First-principles data

tetragonal ZrNbAl2 [P4/mmm, No. 123] / r2SCAN / electrons per atom (filled shells, Zr 4d): 3.2 / band centre from the Fermi level (filled shells, Zr 4d): -1.99 eV / electrons per atom (filled shells, Nb 4d): 4.4 / band centre from the Fermi level (filled shells, Nb 4d): -1.90 eV / electrons per atom (filled shells, Al 3p): 2.2 / band centre from the Fermi level (filled shells, Al 3p): -2.93 eV
Y10Sn3Sb3 [P-62m] / r2SCAN / electrons per atom (filled shells, Y 4d): 2.1 / band centre from the Fermi level (filled shells, Y 4d): -1.87 eV / electrons per atom (filled shells, Sn 5s): 1.3 / band centre from the Fermi level (filled shells, Sn 5s): -7.67 eV / electrons per atom (filled shells, Sn 5p): 3.2 / band centre from the Fermi level (filled shells, Sn 5p): -2.23 eV
orthorhombic LaPdZn2In [Imm2, No. 44] / r2SCAN / electrons per atom (filled shells, Zn 3d): 10 / band centre from the Fermi level (filled shells, Zn 3d): -7.34 eV / electrons per atom (filled shells, In 5s): 1.4 / band centre from the Fermi level (filled shells, In 5s): -5.75 eV / electrons per atom (filled shells, In 5p): 2.7 / band centre from the Fermi level (filled shells, In 5p): -2.67 eV
orthorhombic K3ScP2 [Ibam, No. 72] / r²SCAN+rVV10 / electrons per atom (filled shells, K 3p): 6.0 / band centre from the valence band top (filled shells, K 3p): -14.60 eV / electrons per atom (filled shells, Sc 3d): 1.7 / electrons per atom (filled shells, P 3p): 4.5 / band centre from the valence band top (filled shells, P 3p): -1.10 eV
monoclinic CaMg11Zn [C2/m, No. 12] / r2SCAN / electrons per atom (filled shells, Zn 3d): 10 / band centre from the Fermi level (filled shells, Zn 3d): -7.46 eV
orthorhombic CeScSe3 [Cmcm, No. 63] / r2SCAN / electrons per atom (filled shells, Ce 5d): 1.8 / electrons per atom (filled shells, Ce 4f): 1.2 / band centre from the valence band top (filled shells, Ce 4f): -0.36 eV / electrons per atom (filled shells, Sc 3d): 1.6 / electrons per atom (filled shells, Se 4p): 4.7 / band centre from the valence band top (filled shells, Se 4p): -2.90 eV
monoclinic GeTaF7 [P21, No. 4] / r²SCAN+rVV10 / electrons per atom (filled shells, Ge 4s): 1.8 / band centre from the valence band top (filled shells, Ge 4s): -3.12 eV / electrons per atom (filled shells, Ge 4p): 0.8 / band centre from the valence band top (filled shells, Ge 4p): -3.62 eV / electrons per atom (filled shells, Ta 5d): 2.0 / band centre from the valence band top (filled shells, Ta 5d): -5.06 eV
trigonal ordered PbI1.5Cl0.5 [P-3m1, No. 164] / r²SCAN+rVV10 / electrons per atom (filled shells, Pb 6s): 2.0 / band centre from the valence band top (filled shells, Pb 6s): -6.81 eV / electrons per atom (filled shells, Pb 6p): 1.5 / electrons per atom (filled shells, I 5p): 5.3 / band centre from the valence band top (filled shells, I 5p): -1.48 eV / electrons per atom (filled shells, Cl 3p): 5.5
tetragonal YPd15Bi4 [P4/mmm, No. 123] / r2SCAN / electrons per atom (filled shells, Y 4d): 1.9 / band centre from the Fermi level (filled shells, Y 4d): -3.09 eV / electrons per atom (filled shells, Pd 4d): 9.3 / band centre from the Fermi level (filled shells, Pd 4d): -2.92 eV / electrons per atom (filled shells, Bi 6s): 1.7 / band centre from the Fermi level (filled shells, Bi 6s): -11.54 eV
orthorhombic Y5Sb4S [Immm, No. 71] / r²SCAN+rVV10 / electrons per atom (filled shells, S 3p): 4.8 / band centre from the Fermi level (filled shells, S 3p): -4.84 eV
CoPd9Cu2 [P4/mmm] / r2SCAN / electrons per atom (filled shells, Co 3d): 7.5 / band centre from the Fermi level (filled shells, Co 3d): -2.91 eV / electrons per atom (filled shells, Pd 4d): 9.3 / band centre from the Fermi level (filled shells, Pd 4d): -2.74 eV / electrons per atom (filled shells, Cu 3d): 9.8 / band centre from the Fermi level (filled shells, Cu 3d): -2.10 eV
tetragonal C32H32ClN4O4Ru2 [I-4, No. 82] / r²SCAN+rVV10 / electrons per atom (filled shells, C 2p): 2.8 / band centre from the valence band top (filled shells, C 2p): -5.47 eV / electrons per atom (filled shells, O 2p): 4.7 / band centre from the valence band top (filled shells, O 2p): -4.96 eV / electrons per atom (filled shells, Cl 3p): 5.6 / band centre from the valence band top (filled shells, Cl 3p): -2.81 eV